DFT results

Pm2PrCe3N6 (space group C2/m, No. 12) by DFT (r2SCAN) => net magnetic moment excluding the Pr and Pm 4f moments 0.00 μB per formula unit